DFT results

YPtP in P6̄m2, no. 187 was studied in DFT-PBEsol, where its lattice parameter a equals 4.082 Å and its lattice constant c equals 3.856 Å.
the gas-phase dissociative ionization e⁻ + Al(EtCp)Me2 → AlMe2 + EtCp⁺ + 2 e⁻ was studied in ωB97M-V//ωB97X-D3(BJ) (remark: not checked against measurements; a ground state's spin is unsure), where its thermochemical threshold E_th(0 K) equals 11.41 eV.
SiI₂OCH₃(ads) → SiIOCH₃(ads) + I(ads) on Si-terminated NbSi₂(101̄2) was studied in harmonic transition-state theory on r2SCAN+rVV10//rev-vdW-DF2 (remark: the same calculation in rev-vdW-DF2 missed its lab check on barriers), where its log10 of the forward rate constant in s⁻¹ at 200 °C equals 11.4, its log10 of the forward rate constant in s⁻¹ at 300 °C equals 11.5 and its log10 of the forward rate constant in s⁻¹ at 400 °C equals 11.7.
Within rev-vdW-DF2 on r2SCAN+rVV10 geometries, the reaction Al-O + NH3 → Al-NH2 + H-O of one molecule with one Al-O bond in amorphous Al2O3 (at one 1.77 Å bond picked as typical, with the attacked Al bonded to 4 O, and the leaving O to 3 Al at angles of 115° and 118° to the bond) (remark: not checked against measurements; a learned potential made the glass; other bonds change too; the search is unsure in glasses with a metal) is found to have an initial-state energy (molecule next to the bond) referenced to the free gas and the bare glass of 1.19 eV.
Within ωB97M-V//r2SCAN+rVV10, the reaction [C2H3O2]* + Hf(OtBu)4 → OtBu* + [C2H3O2]Hf(OtBu)3 (Hf(OtBu)4 = tetrakis(tert-butoxo)hafnium) at a full inhibitor layer of acetic acid (bound by AcOH + NH2* → C2H3O2* + NH3; 4.3 per nm²), less one molecule per cell, on amorphous Si3N4 with 4.3 NH2 and 4.3 NH per nm² (1.16 nm² cell) (remark: not checked against measurements; an unconfirmed saddle; its edge-sharing tetrahedra may be unusually reactive; one patch of a glass that a learned potential made; the slab has a lower form) is found to have an E_TS relative to the separated reactants of 1.65 eV.
antipolar orthorhombic (Pbca) HfO2 with Ce on 6.25% of the cation sites (clamped to the polar phase's (001) plane at +2% biaxial strain, in its own lowest orientation, one quasi-random Hf30Ce2O64 cell) was studied in r2SCAN+rVV10, where its cell volume normalised by the number of cation sites equals 34.08 Å³ and its (σ_xx + σ_yy)/2 with z along the plane normal, tensile positive equals 7.7 GPa.
Within rev-vdW-DF2, Ta(N(CH₃)₂)/Al₃Ta(110) (Al-terminated) is found to have a nearest-neighbour Ta_ads–Al_surf distance of 2.68 Å, a Ta–N bond length in the adsorbate of 1.97 Å and a C–N bond length in the adsorbate of 1.46 Å.
Within r2SCAN + T-matrix and Boltzmann transport, a beryllium-on-carbon substitution (Be_C) in zinc-blende silicon carbide (charge +4, Be relaxed off the site, like an interstitial beside a vacancy, no free-carrier scattering, 1e20 defects/cm³) (remark: this method missed its lab check on dopants that give free carriers) is found to have a mean phonon-defect scattering rate at 2 THz (mass perturbation only) of 0.00073 ns⁻¹, a mean phonon-defect scattering rate at 3 THz (mass perturbation only) of 0.0038 ns⁻¹, a mean phonon-defect scattering rate at 4 THz (mass perturbation only) of 0.012 ns⁻¹, a mean phonon-defect scattering rate at 6 THz (mass perturbation only) of 0.069 ns⁻¹, a mean phonon-defect scattering rate at 8 THz (mass perturbation only) of 0.28 ns⁻¹ and a mean phonon-defect scattering rate at 12 THz (mass perturbation only) of 0.49 ns⁻¹.
the reaction CCHCHCHCCH2CH2CO* + O* → CCHCHCHCCHCH2CO* + OH* on Rh(211) was studied in r2SCAN+rVV10//rev-vdW-DF2 (remark: the same calculation in rev-vdW-DF2 missed its lab check; the slab's lower magnetic state isn't used), where its E_TS − E_IS, with the reactants adsorbed separately as the initial state equals 1.22 eV.
aqueous-phase Si–O hydrolysis of the borosilicate glass model SiF₃–OB(OH)₂ with H₃O⁺ as the acid (3 further explicit waters, etchant at 1 mol/L, an alternative to the lowest path found, associative path) was studied in PBE0-D3(BJ)/SMD//B3LYP-D4 (remark: this method missed its lab check; rough, as a constrained structure stands in for a saddle; probably too high, as the hydronium must stay beside the bond), where its Δ‡G at 25 °C (greatest increase from the reactants or any preceding local minimum) equals 78.7 kJ/mol.
Tetrakis(ethylmethylamido)hafnium adsorbed on a full inhibitor layer of ethanol (bound by EtOH → C2H5O* + ½ H2; 5.7 per nm²) on bare Ru(0001) (1.57 nm² cell, gas at 10 Pa) was studied in transition-state theory on rev-vdW-DF2//r2SCAN+rVV10 (remark: not checked against measurements; with estimated vibrations), where its log10 of the fractional coverage of physisorbed or chemisorbed intact molecules in equilibrium with the gas at 250 °C, not counting reactions equals -11.7.
subsurface interstitial F in stepped Mo(321) (1.8 F atoms/nm², most stable site 2.15 to 4.3 Å deep) was studied in BEEF-vdW on rescaled rev-vdW-DF2 geometries (remark: the same calculation in rev-vdW-DF2 missed its lab check on pure metals), where its F absorption energy relative to gas-phase HF − ½ H₂ (negative = exothermic) equals 4.14 eV and its E_rel with respect to F_ads equals 6.06 eV.
Within DD-r2SCAN, the hydrogen–boron complex (Hᵢ–B_Si) in alpha-quartz silica (net spin 1 μB at charge -1 and 0 μB at charge -2) (remark: one charge is never the lowest (negative U); it has rearranged away from the named sites; the pair isn't bound at some charges; such values missed their lab check) is found to have a ΔE_rel at q = -1, initial geometry q = -2 of 2.93 eV and a ΔE_rel at q = -2, initial geometry q = -1 of 2.91 eV.
Within r2SCAN-D4//PBE0-D3(BJ), the gas-phase reaction TiMe4 + H2O → TiMe3(OH) + CH4 (remark: not checked against measurements; the barrier from the reactants' complex may be much higher) is found to have an enthalpy of activation, ΔH‡, at T = 298 K for a single step, with separated reactants as the zero of enthalpy of -1.9 kJ/mol.
the gas-phase reaction Al(CH3CH(CH2)CH3)2(hfac) → AlH(CH3CH(CH2)CH3)(hfac) + CH3C(CH2)CH3 (hfac: hexafluoroacetylacetonate) was studied in ωB97M(2)//PBE0-D3(BJ) (remark: the same calculation in ωB97M-V missed its lab check on main-group barriers), where its enthalpy of activation at 298 K for a single step equals 190.8 kJ/mol.
Within HSE06 on r2SCAN geometries, SnO2 (P42/mnm) with W on 6.25% of the Sn sites (1.7×10²¹ cm⁻³) (periodic array of neutral dopants, at the undoped r2SCAN lattice, no spin-orbit coupling) (remark: this method missed its lab check; dopant states pin the Fermi level, so the carrier count is an estimate) is found to have an optical effective mass for E ∥ c (pure host, rigid bands, equal electron count) of 0.266 mₑ and an optical effective mass perpendicular to the c axis (undoped host, rigid bands, same electron concentration) of 0.327 mₑ.
Within DFT-r2SCAN, a potassium-on-magnesium substitution (K_Mg) in rock-salt magnesium oxide is found to have a Bader charge of the K atom in charge state -1 of 0.69 e.
Within ωB97M-V//ωB97X-D3(BJ), the reactant complex of the gas-phase reaction SiCl3(CH2CH2CH3) + HOSiH2OSiH2OH → SiCl2(CH2CH2CH3)(OSiH2OSiH2OH) + HCl (singlet; path: proton relay through the neighboring OH; second reactant: a molecular model of a pair of neighbouring silanols; surface modeled: silica) (remark: not checked against measurements) is found to have a ΔH(298 K) relative to separated reactants of -26.3 kJ/mol.
Within DFT-HSE06, a nitrogen interstitial (Nᵢ) in IGZO in P2/m, no. 10 (Ga and Zn ordered in rows, charge +2, spin 1/2, about Cs symmetry, nucleus: In with 6 O at 2.09 to 2.43 Å and 1 N at 2.20 Å, 2.2 Å from the atom with the most spin) is found to have a NQCC of ¹¹⁵In of -152 MHz, an asymmetry parameter η of 0.76, a N↑ − N↓ in the atom's Voronoi cell of -0.003 electrons, a local s-channel spin population (PAW-sphere projection) of -0.003 electrons and a p-projected spin magnetization within the atom's PAW sphere of -0.005 electrons.
Within DD-r2SCAN, Ga on As's site in CuAu-I ordered InGaAs2 in P-4m2 (net spin 0 μB at charge 0 and 1 μB at charge -1) is found to have an acceptor level (-1/0) above E_v of 0.53 eV and an acceptor level (-1/0) below E_c of 0.12 eV.
Within DD-PBE0 on HSE06 geometries, the fluorine–aluminum complex (Fᵢ–Al_Hf) in monoclinic hafnium oxide (charge -1, spin 1/2, about C1 symmetry, nucleus: Hf with 7 O at 2.06 to 2.36 Å and 1 F at 2.20 Å, 2.24 Å from the atom with the most spin) (remark: this charge is never the stable one; the isotropic part lacks core polarization) is found to have a Hf-177 isotropic HFCC of -11.0 MHz and a dipolar ¹⁷⁷Hf hyperfine coupling constant T (A∥ = a_iso + 2T) of 0.56 MHz.
Within r2SCAN+rVV10, a rearranged form of bare β-Ga2O3(010), after adsorbing 2.9 HF per nm² (1.37 nm² cell) (remark: a rebuilt layer, which a real surface needn't reach) is found to have a mean net atomic charge (Bader) of added H with 1 O neighbours of 0.63 e and an average H-O distance for added H with 1 bonded O neighbors of 0.980 Å.
Within DFT-r2SCAN, wurtzite-structure AlN containing 4.17 at.% indium and 4.17 at.% yttrium relative to total cations (stress-free, one quasi-random Al44In2Y2N48 cell) (remark: the same calculation in HSE06 missed its lab check) is found to have a theoretical band gap (counting any defect levels) of 4.13 eV.
tBuNH2 adsorbed on bare C54-TiSi2(001) (coverage 0.64 per nm², intact) was studied in r2SCAN+rVV10 (remark: not checked against measurements; the thin slab distorts; the surface is metastable, as it has a lower form), where its adsorption energy (negative if bound) equals -1.50 eV.